Simulation summary

MnInAlTe4 (I-4) by r²SCAN+rVV10 → number of electrons in occupied 3d states per Mn atom 5.4, occupied Mn 3d band centre relative to the VBM -3.00 eV, number of electrons in occupied 5s states per In atom 1.1, occupied In 5s band centre relative to the VBM -5.87 eV, number of electrons in occupied 5p states per In atom 1.7, number of electrons in occupied 3p states per Al atom 1.8
C13H10BrNO2 (P-1) by r²SCAN+rVV10 → number of electrons in occupied 2p states per C atom 2.7, occupied C 2p band centre relative to the VBM -5.35 eV, number of electrons in occupied 1s states per H atom 0.7, occupied H 1s band centre relative to the VBM -5.76 eV, number of electrons in occupied 2p states per O atom 4.5, occupied O 2p band centre relative to the VBM -4.27 eV
Tm6FeSb2 (P-62m) by r²SCAN+rVV10 → number of electrons in occupied 5d states per Tm atom 2.1, EF-referenced center of mass of the occupied Tm 5d partial DOS -1.79 eV, number of electrons in occupied 3d states per Fe atom 6.7, EF-referenced center of mass of the occupied Fe 3d partial DOS -2.44 eV, number of electrons in occupied 5s states per Sb atom 1.5, EF-referenced center of mass of the occupied Sb 5s partial DOS -9.94 eV
distrontium germanide (Sr2Ge) (Fm-3m, #225) by r²SCAN → number of electrons in occupied 4s states per Ge atom 1.7, occupied Ge 4s band centre relative to the VBM -6.94 eV, number of electrons in occupied 4p states per Ge atom 4.5, occupied Ge 4p band centre relative to the VBM -0.65 eV
Fe2ICl6 (C2/c, #15) by r²SCAN+U+rVV10 → number of electrons in occupied 3d states per Fe atom 5.9, EF-referenced center of mass of the occupied Fe 3d partial DOS -7.03 eV, number of electrons in occupied 5p states per I atom 5.0, EF-referenced center of mass of the occupied I 5p partial DOS -1.67 eV, number of electrons in occupied 3p states per Cl atom 5.5, EF-referenced center of mass of the occupied Cl 3p partial DOS -3.35 eV
YScCu2Ge2 (P-3m1, #164) by r²SCAN → number of electrons in occupied 4d states per Y atom 2.1, EF-referenced center of mass of the occupied Y 4d partial DOS -2.70 eV, number of electrons in occupied 3d states per Sc atom 1.9, EF-referenced center of mass of the occupied Sc 3d partial DOS -2.47 eV, number of electrons in occupied 3d states per Cu atom 9.7, EF-referenced center of mass of the occupied Cu 3d partial DOS -3.61 eV
MgPtSn (Pnma, #62) by r²SCAN → number of electrons in occupied 5d states per Pt atom 9.2, EF-referenced center of mass of the occupied Pt 5d partial DOS -3.73 eV, number of electrons in occupied 5s states per Sn atom 1.5, EF-referenced center of mass of the occupied Sn 5s partial DOS -8.04 eV, number of electrons in occupied 5p states per Sn atom 3.1, EF-referenced center of mass of the occupied Sn 5p partial DOS -3.73 eV
sodium lanthanum disulfide (NaLaS2) (R-3m, #166) by r²SCAN+rVV10 → number of electrons in occupied 5d states per La atom 1.8, number of electrons in occupied 4f states per La atom 0.2, occupied La 4f band centre relative to the VBM -0.66 eV, number of electrons in occupied 3p states per S atom 4.9, occupied S 3p band centre relative to the VBM -1.10 eV
Ta4BC (P2/m) by r²SCAN → number of electrons in occupied 5d states per Ta atom 3.8, EF-referenced center of mass of the occupied Ta 5d partial DOS -2.49 eV, number of electrons in occupied 2p states per B atom 2.6, EF-referenced center of mass of the occupied B 2p partial DOS -3.12 eV, number of electrons in occupied 2p states per C atom 3.3, EF-referenced center of mass of the occupied C 2p partial DOS -4.35 eV
La7Ir2Te2 (Imm2, #44) by r²SCAN → number of electrons in occupied 5s states per Te atom 1.6, EF-referenced center of mass of the occupied Te 5s partial DOS -11.87 eV, number of electrons in occupied 5p states per Te atom 4.4, EF-referenced center of mass of the occupied Te 5p partial DOS -3.64 eV
Ti3PtO (Cmcm, #63) by r²SCAN → number of electrons in occupied 3d states per Ti atom 2.8, EF-referenced center of mass of the occupied Ti 3d partial DOS -2.16 eV, number of electrons in occupied 5d states per Pt atom 8.8, EF-referenced center of mass of the occupied Pt 5d partial DOS -4.39 eV, number of electrons in occupied 2p states per O atom 4.9, EF-referenced center of mass of the occupied O 2p partial DOS -7.73 eV
C5H5Cl2Ru (C2/c, #15) by r²SCAN+rVV10 → number of electrons in occupied 4d states per Ru atom 6.7, occupied Ru 4d band centre relative to the VBM -1.96 eV, number of electrons in occupied 2p states per C atom 3.0, number of electrons in occupied 1s states per H atom 0.7, occupied H 1s band centre relative to the VBM -6.89 eV, number of electrons in occupied 3p states per Cl atom 5.4